A two-dimensional (2D) nanosheet of CrBr2 in No. 12 (1L) was studied in PBE+D3(BJ) (remark: not the ground state), where its mean NN distance equals 2.529 Å, its thickness d from the bottommost to the topmost atom equals 3.047 Å, its cell parameter a equals 3.618 Å and its b equals 7.055 Å.
Yb4SO3 in Pm-3m was studied in DFT (PBE), where its incompressibility equals 92 GPa.
In2NSb in No. 160 was studied in DFT (PBE), where its mean density of states in a window of roughly ±0.2 eV centred on E_F equals 0.379 states/eV per atom.
A slab model of the (100) surface of BaSi (~7 Å thick, outermost Ba replaced by Ca) was studied in DFT (PBEsol), where its vacuum work function equals 3.5 eV.
WTe2 in No. 31 was studied in r2SCAN+rVV10, where its volume per atom equals 26 A^3/atom.
A neutral missing Ge atom (VGe) in orthorhombic RhGe (supercell of 32 atoms) was studied in DFT (PBEsol), where its mean density of states in a window of roughly ±0.4 eV centred on E_F equals 0.501 states/eV per atom.
The (100) face of InGa2As3 in No. 44 (film 6.1 angstroms in thickness) was studied in DFT (PBEsol) (remark: doubtful: it includes the strain energy of another functional's geometry), where its E_surf equals 0.7 J m-2.
HfTi2N3 in No. 71 was studied in DFT (PBE) (remark: doubtful: it includes the strain energy of another functional's geometry), where its alloy formation enthalpy from the Fm-3m parent compounds HfN and TiN equals 8.113 meV atom⁻¹.
MgZnGeSiO6 in No. 146 was studied in WC (remark: doubtful: it includes the strain energy of another functional's geometry), where its formation enthalpy equals -2.2 eV/atom.
GaAl2P3 in No. 44 was studied in DFT (PBE), where its computed bandgap energy equals 1.6 eV.
Neutral antisite Pt on the W sublattice (PtW) in MoPt2-type WPt2 (in the platinum-rich limit, using a cell of 27 atoms) was studied in r2SCAN meta-GGA, where its formation enthalpy equals -0.1 eV.
Within DFT (PBEsol), a neutral native O interstitial (O_i) in tetragonal rutile SnO2 (supercell of 24 atoms) is found to have a maximum host-atom displacement of 0.726 Å.
In the lab, the (110) surface of GaAs (F-43m) shows an electron affinity of 4.07 eV (single crystal, (110) face, photoelectric threshold minus gap). Within DFT (PBEsol), the (110) face of zinc-blende GaAs in No. 216 (film 22.0 angstroms in thickness) is found to have an electron affinity χ of 4.2 eV.
A neutral missing O atom (VO) (6-fold site) in SrTiO3 in No. 194 (supercell of 30 atoms) was studied in DFT (PBEsol) (remark: doubtful), where its net spin magnetization integrated over the cell equals 0.444 Bohr magnetons and its largest single-site spin moment (m_max) equals 0.034 Bohr magnetons.
Within DFT (PBEsol), a two-dimensional (2D) nanosheet of Sb2S3 is found to have a formation enthalpy of -0.2 eV/atom.
ordered Sn0.5Ge0.5Se2 in No. 10 was studied in PBE+D3(BJ) (remark: doubtful), where its mean density of states in a window of roughly ±0.2 eV centred on E_F equals 0.141 states/eV per atom.
CuFeSe2 in P3m1 was studied in MACE-MPA-0 (machine-learned potential), where its lowest ω_opt(Γ) (< 0 if imaginary) equals 44.63 cm^-1.
Within optB88-vdW, a two-dimensional (2D) nanosheet of WMoAs2I2 (remark: doubtful) is found to have a vacuum work function of 3.2 eV.
CoNiAlIn in No. 139 was studied in r2SCAN meta-GGA, where its net magnetic moment μ equals 0.2 μB/atom.
BaScAlB2O7 in No. 146 was studied in r2SCAN meta-GGA, where its formation enthalpy equals -3.1 eV/atom.
Within HSE03, a neutral Mn vacancy in a sheet of MnPS3 (30-atom cell) (remark: not the ground state; doubtful: the step to a band edge, which was taken from another method's bands, may not hold here) is found to have a computed widest DOS gap near the Fermi level E_F of 1.485 eV and a computed highest occupied to lowest unoccupied eigenvalue gap of 0.236 eV.
The (110) surface of InN in F-43m (14.1 Å film) was studied in DFT-LDA (remark: doubtful: it includes the strain energy of another functional's geometry), where its E_surf equals 1.6 J m-2.
A slab model of the (10-10) surface of TaN (~8 Å thick, outermost Ta replaced by Nb) was studied in DFT (PBE), where its vacuum work function equals 4.0 eV.
The (100) face of N-melilite (Y2Si3N4O3) (film 11.4 angstroms in thickness) was studied in DFT (PBEsol), where its IP equals 4.6 eV.
Within rev-vdW-DF2, a neutral missing I atom (VI) (site 1 of 2) in Ge3Br2I4 in No. 164 (supercell of 36 atoms) is found to have a net spin magnetization integrated over the cell of 0.997 Bohr magnetons and a largest single-site spin moment (m_max) of 0.132 Bohr magnetons.
Cd substituting for Y in Ga3YN4 in P-43m (1 in 4) was studied in rVV10, where its net spin magnetization integrated over the cell equals 0.999 Bohr magnetons and its largest single-site spin moment (m_max) equals 0.117 Bohr magnetons.
Within BLYP, a neutral missing Ge atom (VGe) (site 4 of 4) in ordered Ge0.8Si0.2 in No. 2 (supercell of 30 atoms) is found to have a computed highest occupied to lowest unoccupied eigenvalue gap of 0.000 eV.
Within DFT-LDA, FeNbTe3 in No. 11 is found to have a mean density of states in a window of roughly ±0.2 eV centred on E_F of 0.509 states/eV per atom, a spin polarization near the Fermi level of 14.60 % and a largest single-site spin moment (m_max) of 1.832 Bohr magnetons.
Al substituting for Ni (10-fold site) in PtNi3Ge2Si2 in Amm2 (1 in 12) was studied in PET-OMat-S (machine-learned potential), where its substitution energy equals 1.3 eV.
InAl2N3 in No. 36 was studied in r2SCAN meta-GGA, where its cell parameter a equals 9.760 Å, its b equals 5.611 Å, its unit-cell parameter c equals 5.199 Å, its mass density equals 4.919 g/cm³, its mean NN distance equals 1.934 Å and its minimum distance between any two atoms equals 1.888 Å.
Within DFT (PBE), AgCuAl2 in No. 187 is found to have a mean density of states in a window of roughly ±0.4 eV centred on E_F of 0.268 states/eV per atom.
Within DFT (PBE), a B atom occupying a C lattice site (BC) (next to 2 Hf and 4 Zr) in HfZr4C2N3 in No. 8 (substitution level 1/6) is found to have a mean density of states in a window of roughly ±0.4 eV centred on E_F of 0.254 states/eV per atom.